[LDA] Ta3Ni in Pm-3n: volume = 15.7 Å³ per atom
[r2SCAN] Ca3HfZr2N6 in C2/m: volume = 13.2 Å³ per atom